{"formula": "NaBi2", "sg": "Fd-3m", "xc": "AM05+SOC", "remark": "doubtful: it includes the strain energy of another functional's geometry", "E_f [eV atom⁻¹]": -0.15}
{"formula": "LaYAl2O6", "sg": "Imm2", "xc": "DFT (r2SCAN)", "E_f [eV atom⁻¹]": -3.60}
{"formula": "Hg2Mg4Se3Te3", "sg": "P3m1, #156", "xc": "PET-MAD-S 1.6 (machine-learned potential)", "E_f [eV atom⁻¹]": -0.92}
{"formula": "Sb2SeTe2", "sg": "C2/m, #12", "xc": "PBE+D3(BJ)", "E_f [eV atom⁻¹]": -0.12}
{"formula": "BiAlO3", "sg": "R3, #146", "xc": "DFT-PBE", "remark": "doubtful: it includes the strain energy of another functional's geometry", "E_f [eV atom⁻¹]": -1.89}
{"formula": "ZrTeO4", "sg": "Cmmm", "xc": "DFT-PBEsol", "E_f [eV atom⁻¹]": -2.19}
{"formula": "Pb7S6Se", "sg": "R3m, #160", "xc": "MS2", "remark": "doubtful: it includes the strain energy of another functional's geometry", "E_f [eV atom⁻¹]": -0.30}
{"formula": "NaLaHf2O6", "sg": "Amm2, #38", "xc": "DFT (r2SCAN)", "remark": "doubtful: it includes the strain energy of another functional's geometry", "E_f [eV atom⁻¹]": -3.60}
{"formula": "CuSe", "sg": "Pmmn, #59", "xc": "PBE+D3(BJ)", "E_f [eV atom⁻¹]": -0.02, "experiment": "CuSe (α, P63/mmc): formation enthalpy -39.5 kJ/mol (298 K)"}
{"formula": "IrIn6Ge2O8", "sg": "Fm-3m, #225", "xc": "DFT-PBE", "E_f [eV atom⁻¹]": -1.24}
{"formula": "AlN", "sg": "P-6m2", "xc": "DFT-PBE", "E_f [eV atom⁻¹]": -0.59, "experiment": "AlN (hexagonal, P63mc): formation enthalpy -318.2 kJ/mol"}
{"formula": "WMoS2Se2", "sg": "P-6m2, #187", "xc": "DFT-PBE", "remark": "doubtful: it includes the strain energy of another functional's geometry", "E_f [eV atom⁻¹]": -0.72}
{"formula": "K2TaNbO6", "sg": "R3m, #160", "xc": "DFT-PBE", "E_f [eV atom⁻¹]": -2.58}
{"formula": "PbGeSi2O8", "sg": "P3m1", "xc": "DFT-PBE", "E_f [eV atom⁻¹]": -1.80}
{"formula": "RuPdNiSi6", "sg": "P3m1, #156", "xc": "r2SCAN+rVV10", "E_f [eV atom⁻¹]": -0.28}
{"formula": "AgNiSiO4", "sg": "P212121, #19", "xc": "PBE+U", "E_f [eV atom⁻¹]": -1.76}
{"formula": "Ba3ZrNb2O9", "sg": "P4/mmm, #123", "xc": "PW91", "remark": "doubtful: it includes the strain energy of another functional's geometry", "E_f [eV atom⁻¹]": -3.17}
{"formula": "ZrCu2Au", "sg": "Fm-3m", "xc": "SCAN", "E_f [eV atom⁻¹]": -0.38}
{"formula": "In2GaP3", "sg": "P3m1, #156", "xc": "MACE-MPA-0 (machine-learned potential)", "E_f [eV atom⁻¹]": -0.27}
{"formula": "CuAl5", "sg": "R-3c, #167", "xc": "r2SCAN+rVV10", "remark": "doubtful: it includes the strain energy of another functional's geometry", "E_f [eV atom⁻¹]": 0.03}
{"formula": "Rh2Sb", "sg": "Fm-3m", "xc": "DFT (LDA)", "E_f [eV atom⁻¹]": -0.28}
{"formula": "BiGa2N3", "sg": "Cm, #8", "xc": "PET-MAD-S 1.6 (machine-learned potential)", "E_f [eV atom⁻¹]": 0.01}
{"formula": "9R-BaGeO3", "xc": "DFT-PBEsol", "E_f [eV atom⁻¹]": -2.28}
{"formula": "WHf2SiO8", "sg": "Pm, #6", "xc": "DFT (r2SCAN)", "E_f [eV atom⁻¹]": -3.00}
{"formula": "Sc5VN6", "sg": "P-3m1, #164", "xc": "DFT (r2SCAN)", "remark": "doubtful: it includes the strain energy of another functional's geometry", "E_f [eV atom⁻¹]": -2.02}
{"formula": "ordered W0.25Mo0.75Se2", "sg": "Pmm2, #25", "xc": "r2SCAN+rVV10", "E_f [eV atom⁻¹]": -0.72}
{"formula": "AuScCl4", "sg": "C2/m, #12", "xc": "DFT-PBEsol", "remark": "doubtful: it includes the strain energy of another functional's geometry", "E_f [eV atom⁻¹]": -1.39}
{"formula": "Ta3Mg", "sg": "Pm-3n, #223", "xc": "PET-OMAD-S (machine-learned potential)", "E_f [eV atom⁻¹]": 0.30}
{"formula": "Hf4Ti3C3N4", "sg": "I4mm, #107", "xc": "DFT-PBE", "E_f [eV atom⁻¹]": -1.39}
{"formula": "LaRu3Si2", "sg": "P6/mmm, #191", "case": "P6/mmm before relaxation", "xc": "SevenNet-0 (machine-learned potential)", "E_f [eV atom⁻¹]": -0.68}
{"formula": "ordered MgSe0.4Te0.6", "sg": "I-4m2, #119", "xc": "DFT (LDA)", "E_f [eV atom⁻¹]": -1.00}
{"formula": "Ba2PbSn3O9", "sg": "P4/mmm, #123", "xc": "DFT (r2SCAN)", "E_f [eV atom⁻¹]": -2.19}